monoclinic selenium (Se) (C2/m)
functional: PBE+D3(BJ)
lattice constant a: 6.727 angstrom
unit-cell parameter b: 3.795 angstrom
unit cell dimension c: 5.162 angstrom
ρ_calc: 5.972 g cm⁻³
⟨d_NN⟩: 2.665 angstrom
β (conventional cell): 91.18 degrees
measured: Se (metallic, P3121): density = 4.79 g/cm³ (298 K)

InSbTe3 (Cm), at 1 GPa
functional: PBEsol
lattice constant a: 13.30 angstrom
unit-cell parameter b: 4.229 angstrom
unit cell dimension c: 6.451 angstrom
ρ_calc: 6.017 g cm⁻³
⟨d_NN⟩: 2.792 angstrom
distance from indium to the closest atom in its first coordination shell: 2.789 angstrom

monoclinic BiCrSnO₅ (C2/m)
functional: PBE+U
lattice constant a: 13.55 angstrom
unit-cell parameter b: 5.489 angstrom
unit cell dimension c: 7.251 angstrom
β (conventional cell): 112.6 degrees

orthorhombic mercury thiogallate (HgGa₂S₄) (Ama2), +2.4% biaxial strain parallel to (001)
functional: r2SCAN
lattice constant a: 7.956 angstrom
unit-cell parameter b: 7.994 angstrom
unit cell dimension c: 10.32 angstrom
ρ_calc: 4.740 g cm⁻³
⟨d_NN⟩: 2.310 angstrom
distance from sulfur to the closest atom in its first coordination shell: 2.223 angstrom
measured: unstrained HgGa2S4 (defect chalcopyrite, I-4): density = 5 g/cm³